Computed values

crystal	space group	theory	remark	Γ-point TO mode frequency [cm⁻¹]
Cs2AgBiBr6	Fm-3m	RPBE	the highest polar mode's	110